formula	functional	nearest-neighbour distance to Ta at the preferred adsorption site [Å]	adatom height at the lowest-energy site, relative to the outermost atom of the clean surface [Å]	Bader charge in the most favourable adsorption site [e]	magnitude of the adatom's Hirshfeld magnetic moment (spin only) at the lowest-energy site [μB]
one H atom adsorbed on the Ta-terminated side of a clean θ-TaN(0001) slab	rev-vdW-DF2	2.00	1.08	-0.62	0.00
a single Cu adatom on Ta(110) under 3% of biaxial compression	r2SCAN+rVV10	2.56	1.93	-0.42	0.00